Calculated properties

formula & symmetry & system & functional & remark & result \\
\hline
β-silicon nitride & - & pair made of hafnium substituting for silicon and carbon substituting for silicon (Hf$_{Si}$–C$_{Si}$), in its lowest form at each charge & r2SCAN & the supercell may bias an open shell's anisotropy; not checked against measurements & lowest principal value of the elastic dipole (positive if it expands the crystal) (charge -1, Fermi level at the valence band top) -1.1 eV; middle principal value of the elastic dipole (positive if it expands the crystal) (charge -1, Fermi level at the valence band top) 1.4 eV; highest principal value of the elastic dipole (positive if it expands the crystal) (charge -1, Fermi level at the valence band top) 28.9 eV \\
CdTe (cadmium telluride) & F-43m & in biaxial tension in (111), equal strains in the plane, free along its normal & r2SCAN & - & stiffness of the softest long-wavelength acoustic wave (at 10% biaxial strain) 6.6 GPa; stiffness of the softest long-wavelength acoustic wave (at 14% biaxial strain) 3.0 GPa \\
dimerized silicon (100)-(2×1) with one Si–H bond per dimer atom & - & reaction Si-H* + Sn(iPr)(NMe2)3 → Si-Sn(iPr)(NMe2)2* + HNMe2 (ligand exchange on a hydrogen-ended surface), 1.18 nm² cell & HSE06-D3(BJ)//r2SCAN+rVV10 with a ωB97M-V cluster correction & not checked against measurements; includes a rearrangement after desorption & desorption energy of the gaseous product -0.46 eV \\
unfunctionalized GaN(10-10) & - & ordered monolayer of the alcohol C10H5F17O (R-OH → RO* + H*, R = 1H,1H,2H,2H-perfluorodecyl, H* on a surface anion) & optB88-vdW on rev-vdW-DF2 geometries & not checked against measurements; a small difference, which magnifies errors & reaction energy per added molecule (on going from 2.03 to 2.43 per nm², negative if favourable) -3.1 eV; reaction energy per added molecule (on going from 2.43 to 3.04 per nm², negative if favourable) -3.9 eV \\
a 5-atom Nb cluster on bare wurtzite ZnO(10-10) & - & unreacted with the surface & rev-vdW-DF2 & the same calculation in r2SCAN+rVV10 missed its lab check; a larger cell may hold a lower, longer shape; rests on an intact structure that is metastable against reacting with the surface; the flat form isn't level & energy of the heaped or upright form less the flat-lying form -0.33 eV \\
Ta$_{5}$N$_{6}$ & P6$_{3}$/mcm & oxygen at an interstitial site (O$_{i}$), another low site, O next to 4 Ta and 6 N, 1.79 Å from the nearest ideal Ta site & r2SCAN & the real crystal is probably full of vacancies, unlike this ideal one & shortest O-Ta distance 1.94 Å; shortest O-N distance 2.20 Å \\
hydroxylated (-111) surface of monoclinic HfO$_{2}$ with 2.3 terminal OH/nm² and 2.3 bridging OH/nm² & - & band of the O-H stretch of OH bonded to two Hf (one mode per cell) at the reacting site after the step O-MoF5* + H2O → O-MoF4(OH)* + HF (earlier: MoF6 binds at O-H and loses F as HF), 1.3 nm² cell & PBEsol & such values missed their lab check in r2SCAN+rVV10; other bonds also changed, which the equation doesn't show; the product may have lower forms & harmonic wavenumber 3743 cm-1 \\
AlH$_{2}$(CH$_{2}$CHCH$_{2}$)* → AlH$_{2}$* + CH$_{2}$CHCH$_{2}$* on Al-terminated NiAl(100) & - & - & optB88-vdW//rev-vdW-DF2 & the same calculation in rev-vdW-DF2 missed its lab check; the saddle has no imaginary mode on a rigid slab; the barrier may be too low, as DFT didn't follow the whole path & activation barrier from the adsorbed reactant 0.22 eV; energy of the transition state relative to the gas-phase reactant -3.06 eV \\